DFT results

Formula	Symmetry	Case	Theory	Remark	Density of states within about 0.4 eV of the Fermi level [states/eV per atom]
Cu<sub>3</sub>Sn	P6<sub>3</sub>/mmc, No. 194	Re replacing Sn, 1 in every 6 substituted	TM	-	0.396
Ir4SeO7	R-3	close pair	r2SCAN+D3(BJ)	-	0.576
Hf1 Se3 Te1 Zr1	P-3m1	-	r2SCAN	-	0.185
rock-salt TaC	Fm-3m	Rh substituting for Ta, 1 in 16	vdW-DF-cx	-	0.367
2H-TaS2	P63/mmc	Cl substituting for S, 1 in 16	LDA	doubtful: the cells may differ in a second way, such as a distortion that only some of them made, so their differences needn't come from the stated change	0.518
Al8 Ni1 Zr2	P4/mmm	neutral missing Al atom (v_Al) (site 3 of 3), 44-atom supercell	optB88-vdW	-	0.373
C5 Si4 W1	R3m	Sn-for-Si substitution (Sn_Si) (site 4 of 4), substitution level 1/16	r2SCAN+SOC	doubtful: the cells may differ in a second way, such as a distortion that only some of them made, so their differences needn't come from the stated change	0.212
Ag3 Ba2 Bi4 Y1	P-4m2	neutral interstitial H atom (H_i), 30-atom supercell	HSE06	-	0.257
Hf2 S5 Ta1 Te1	P3m1	neutral interstitial Hf (Hf_i), 36-atom supercell	r2SCAN	-	0.278
Mo1 Nb2 Re1 S8	Imm2	Se-for-S substitution (Se_S) (site 3 of 4), substitution level 1/16	HSE06+D3(BJ)	doubtful: the average over energy may be far from the value at the Fermi level itself, and can even change the other way	0.309
Ag1 Al7 Pt5 Ru2	Cm	-	OFR2	doubtful: the cells may differ in a second way, such as a distortion that only some of them made, so their differences needn't come from the stated change	0.607
Hf1 P2 Sb2 Zr3	P3m1	neutral missing Zr atom (v_Zr) (site 1 of 3), 32-atom supercell	r2SCAN	-	0.428